{"compound": "Li2Co3TaO8", "space_group": "R-3m", "method": "PBEsol", "lattice constant a [Å]": 5.770, "lattice constant c [Å]": 13.87, "density [g/cm³]": 6.225, "mean distance to the nearest neighbour [Å]": 1.907, "shortest distance from O to its first shell of neighbours [Å]": 1.895, "longest distance from O to its first shell of neighbours [Å]": 1.997}